Simulation summary

## FeB₄ (No. 58), +3% uniaxial strain along [010]
r²SCAN results
N(E) within ~0.2 eV of EF: 0.312 states/eV per atom
ΔE vs. the undeformed cell: 13.37 meV/atom
uniaxial tensile stress (negative in compression): 20.12 GPa

## HgZrMg (No. 129)
BEEF-vdW results
formation enthalpy: -0.05 eV per atom

## Sc₂OS₂ (No. 129), +3.6% biaxial strain in the (001) plane
TM results
ΔE vs. the undeformed cell: 26.93 meV/atom
average in-plane stress (σxx + σyy)/2 (tensile > 0): 6.865 GPa

## CaH₂ (No. 225)
RPA@r²SCAN results
ΔE relative to P63/mmc: -60.29 meV/atom

## PdTbC₂ (No. 38)
SevenNet-0 (machine-learned potential) results
formation enthalpy: -0.27 eV per atom

## CuNiSrSi (No. 186), +0.8% uniaxial strain along [11-20]
r²SCAN results
mean lateral strain ε_lat: -0.213 %

## AuPd3 (Cmmm)
MS2 results
N(E) within ~0.2 eV of EF: 1.445 states/eV per atom
mean Fermi speed: 2.769 10⁵ m/s

## Bi₃SbSTe₅ (No. 160)
r²SCAN+D3(BJ) results
lattice constant a: 4.302 Å
unit-cell parameter c: 61.25 Å
crystal density: 7.198 g cm⁻³
average nearest-neighbor distance ⟨dNN⟩: 3.013 Å

## Ni₆Mn₃CrNb₂ (No. 12), on the lattice of Nb2CrMn3Ru6
r²SCAN results
N(E) within ~0.4 eV of EF: 0.911 states/eV per atom
degree of spin polarisation around EF: -17.49 %
largest local magnetic moment (spin contribution): 4.074 Bohr magnetons

## ordered SrZr₀.₅Ti₀.₅O₃ (No. 99)
rigid-ion Morse (force field) results
remark: doubtful
mean atomic volume: 13.3 Å³/atom

## VMg₄O₅ (No. 87), spins parallel
r²SCAN results
largest local magnetic moment (spin contribution): 2.513 Bohr magnetons

## Zn₂Ag₃F₇ (No. 139), at 8 GPa
LMBJ results
calculated lowest direct bandgap: 4.282 eV